{"compound": "La₃CoGa₃Ge₂", "space_group": "No. 189", "system": "(101̄0) facet, 12.4 Å slab", "method": "DFT-r2SCAN", "surface formation energy [J m-2]": 0.88}
{"compound": "rock-salt CaO", "space_group": "No. 225", "system": "bismuth-on-calcium substitution (Bi_Ca), 1 of 16 replaced", "method": "PET-OMat-S (machine-learned potential)", "substitution energy [eV]": 5.48}
{"compound": "MnRu5Al10", "space_group": "I4mm", "method": "DFT-PBEsol", "DOS near EF (about ±0.4 eV) [states/eV per atom]": 0.368, "spin polarisation of the electronic states near the Fermi level [%]": -40.88, "maximum site-projected spin moment [μ_B]": 1.642, "ΔE_mix vs. P4/mmm Mn₃Al₅ and P4/mmm Ru₃Al₅ [meV atom⁻¹]": 11.73}
{"compound": "cubic AlAs", "system": "nickel-on-aluminum substitution (Ni_Al), 1 of 16 replaced", "method": "DFT-PBEsol", "remark": "doubtful: the moment doesn't fit the electron count, so bands are partly filled on this k-mesh", "net spin magnetisation per cell [μ_B]": 1.889, "maximum site-projected spin moment [μ_B]": 0.829}